Simulation summary

Task: estimate the DD-PBE0 on HSE06 geometries result for a nearest-neighbor N_O–V_O pair in alpha-Al₂O₃ (charge +2, spin 1/2, about C1 symmetry, nucleus: Al with 4 O at 1.75 to 1.96 Å and 1 N at 1.86 Å, 1.86 Å from the atom with the most spin) (remark: the isotropic part lacks core polarization).
Answer: a_iso(²⁷Al) -32.9 MHz and ²⁷Al anisotropic hyperfine constant b (A∥ = a + 2b) 1.04 MHz

Q: What does PBEsol on HSE06 geometries give for Al_N in wurtzite AlN (P6₃mc, no. 186) (charge +1, spin 3/2, about C3v symmetry, nucleus: Al with 4 N at 1.85 to 1.95 Å and 1 Al at 2.61 Å, 4.58 Å from the atom with the most spin, mean of 3 alike) (remark: the isotropic part lacks core polarization)?
A: The a_iso(²⁷Al) is 6.30 MHz and the ²⁷Al anisotropic hyperfine constant b (A∥ = a + 2b) is 0.75 MHz.